HfZr2S3Se3 (R3) by MACE-MPA-0+D3(BJ) (machine-learned potential) => formation energy per atom -1.5 eV/atom
KS3 (C2) by MACE-MPA-0+D3(BJ) (machine-learned potential) => formation energy per atom -0.6 eV/atom
LiGaSTe (P3m1) by rev-vdW-DF2 => formation energy per atom -0.4 eV/atom
Ga8N2AsP3Sb2 (C2) by DFT (PBEsol) => formation energy per atom -0.2 eV/atom
ScAuSn (P-62m) by optPBE-vdW => formation energy per atom -0.6 eV/atom
PtWSe4 (C2/m) by SCAN+rVV10 (remark: doubtful: it includes the strain energy of another functional's geometry) => formation energy per atom -0.2 eV/atom
Mg2Zn3S4Te (R3m) by DFT (LDA) => formation energy per atom -1.0 eV/atom
Sn3Ge3Se5Te (P4mm) by DFT (LDA) (remark: doubtful: it includes the strain energy of another functional's geometry) => formation energy per atom -0.3 eV/atom
ordered In1.5Al0.5O3 (Cmc21) by DFT (PBEsol) => formation energy per atom -2.0 eV/atom
VMoN2 (P-6m2) by DFT (PBEsol) => formation energy per atom -1.0 eV/atom
TaNi7 (Fm-3m) by r2SCAN-L (remark: doubtful: it includes the strain energy of another functional's geometry) => formation energy per atom -0.1 eV/atom
Nb3MoRu2 (P4/mmm) by DFT (LDA) => formation energy per atom -0.2 eV/atom